First-principles data

compound	space group	functional	theoretical electronic band gap [eV]
rhombohedral BiSbSTe$_{2}$	R3m, no. 160	HSE06@PBE	0.15